Calculated properties

Within r²SCAN, W2MoO9 (Cmmm) (+1.5% uniaxial strain along [010]) is found to have a theoretical bandgap energy of 0.50 eV.
Sr2ZrMnO6 (P4/mmm) was studied in PBEsol (remark: not the ground state), where its largest atomic spin magnetic moment equals 2.817 Bohr magnetons.
Within PBE, Ni1 Pt1 (Pm-3m) (remark: doubtful: the cell is unstable against strain in DFT) is found to have a C11 of 176.5 GPa, a C12 of 240.4 GPa and a C44 of 133.3 GPa.
Ge3 Sn1 (P-6m2) was studied in MACE-MPA-0 (machine-learned potential), where its C44 equals 24.48 GPa.
Within PBEsol, Sr2TiPbO6 (P4/mmm) is found to have a volume of 13.5 Å³/atom.
A sheet of HfTaSe4 was studied in PBE, where its work function φ equals 4.92 eV.
Within LDA, Ge1 Sb2 Se5 Sn1 (R3m) is found to have a theoretical bandgap energy of 0.00 eV.
Al2 O6 Sr1 Ti1 (P4/mmm) was studied in PBEsol (remark: doubtful), where its hole conductivity effective mass (directional harmonic mean) equals 0.629 m_e.
Cd1 Hg1 S1 Se1 (P3m1) was studied in PBE, where its D_calc equals 6.192 g/cm3, its mean nearest-neighbour (NN) spacing equals 2.626 angstrom, its unit cell dimension a equals 4.317 angstrom, its unit-cell edge length c equals 14.09 angstrom and its avg. NN distance at the Hg site (4 neighbors) equals 2.653 angstrom.
La2 Ni1 Sb4 Zn1 (P-4m2) was studied in PBE, where its unit cell dimension a equals 4.375 angstrom, its unit-cell edge length c equals 10.56 angstrom, its D_calc equals 7.299 g/cm3 and its mean nearest-neighbour (NN) spacing equals 2.942 angstrom.
Within HSE06+D3(BJ), Hf1 O4 Sn1 (P-42_1m) is found to have a theoretical lowest direct bandgap of 4.377 eV.
Ge1 N8 Si5 (Pm) (-1.5% uniaxial strain along [010]) was studied in PBE, where its unit cell dimension a equals 7.744 angstrom, its length of lattice vector b equals 2.911 angstrom, its unit-cell edge length c equals 7.768 angstrom, its D_calc equals 3.553 g/cm3, its mean nearest-neighbour (NN) spacing equals 1.746 angstrom and its min. Si–1NN distance equals 1.724 angstrom.
Within r2SCAN+rVV10, O5 Ru1 W1 (Amm2) is found to have a density of states within about 0.2 eV of the Fermi energy of 0.239 states/eV per atom.
A nanosheet of S1 Se3 W2 (-2% biaxial strain in its plane) was studied in PBE, where its mean nearest-neighbour (NN) spacing equals 2.469 angstrom, its thickness t measured between outermost atomic centres equals 3.488 angstrom, its min. W–1NN distance equals 2.402 angstrom and its distance from tungsten to the furthest atom in its first coordination sphere equals 2.543 angstrom.
Cd2 Hg1 S3 (P3m1) (+2% biaxial strain in the (0001) plane) was studied in PBE (remark: doubtful: the gap is so narrow that the bands may be inverted), where its electron band mass equals 0.05 m_e.
Within rev-vdW-DF2, Ge2Al2O5 (P-3m1) (on the lattice of Ge2Ga2O5) is found to have a mean nearest-neighbour (NN) spacing of 2.110 angstrom and an avg. NN distance at the Al site (3 neighbors) of 1.889 angstrom.